Simulation summary

intermediate in the aqueous cleavage of the Sn-N bond of Sn(OH)3-NHSn(OH)3 (a cluster model of the oxidised surface of a nitride of Sn) by HF with H3O⁺, 3 further explicit waters, etchant at 1 mol/L, its parts already together, a path on which the metal first binds the new group; at this point: with the bond whole and a new group other than water on the metal by ωB97M-V/SMD//B3LYP-D4 -> Sn-N Wiberg bond order (bond to the leaving group) 0.50, net atomic charge of the tin centre from intrinsic atomic orbitals 1.99 e, leaving-nitrogen IAO charge -0.94 e, Sn-F Wiberg bond order (new bond) 0.47
Ru(0001) with 8.9 F per nm² on its terrace, etch step *RuF3 + *F → RuF4(g) (the Ru is an adatom, and takes F from the terrace), 1.01 nm² cell by RPBE//r2SCAN+rVV10 (remark: not checked against measurements; the path was followed in a higher electronic state) -> ETS − EIS 0.03 eV, energy barrier of the back reaction from the adsorbed products 0.43 eV
α-quartz silica, Ir_Si defect, spin state with total moment 3 μB for defect charge 0 and 2 μB for defect charge -1, metastable form of the defect at charge -1 by HISS (remark: such values missed their lab check) -> PL FWHM (0 K, electron capture, initial charge 0) 0.55 eV, photoluminescence linewidth at 0 K for recombination of a valence-band hole with the defect in charge state -1 0.57 eV
InGaZnO4 (R3m) with Sn on 11.1% of the Ga sites (1.4×10²¹ cm⁻³), crystal with Ga and Zn in separate layers, periodic array of neutral dopants, at the undoped r2SCAN lattice, no spin-orbit coupling by LAK on r2SCAN geometries (remark: the same calculation in HSE06 missed its lab check) -> c-axis optical effective mass of the undoped host at the same electron density in the rigid-band approximation 0.518 m_e, m_opt,⊥c (undoped host, RBA, matched electron concentration) 0.444 m_e
bixbyite In2O3 [Ia-3], Hf on In's site, on the 24d site with 6 O neighbours at a mean 2.19 Å by r2SCAN meta-GGA -> Bader charge on Hf for defect charge state q = +1 2.71 e
indium aluminum nitride InAl7N8 [#8], B_Al defect, ordered-alloy cell, site 4b, N coordination number 4, mean interatomic distance to these N atoms 1.89 Å by r2SCAN meta-GGA -> no. of unpaired electrons for defect charge +1 1, no. of unpaired electrons for defect charge 0 0.0, B local moment for q = +1 (PAW sphere) -0.01 μ_B
polar o-ZrO2 co-doped on the cation sublattice with La (3.12%) and Nb (3.12%), zero stress, one Zr30LaNbO64 SQS supercell, coherent switching path through the t-phase by DFT-LDA (remark: the same calculation in r2SCAN+rVV10 missed its lab check; real films switch at far lower fields) -> intrinsic switching field from the maximum slope of the energy path, forward 9.7 MV/cm, theoretical intrinsic coercivity from the steepest slope of the polarization-reversal path, backward 9.9 MV/cm
low-density amorphous InGaZnO4 (4.75 g/cm³), Ga atom (bonded to 4 O; 3.65 Å from the defect) at interstitial H (charge -1; as H on metal; nearest metals In at 1.8 Å, Ga at 2.7 Å, Zn at 2.8 Å, Ga at 3.1 Å and In at 3.3 Å) by r2SCAN meta-GGA (remark: such values missed their lab check; a learned potential made the glass; usually not the lowest form at this charge) -> C_Q(⁷¹Ga) 24.8 MHz, quadrupole asymmetry parameter η 0.85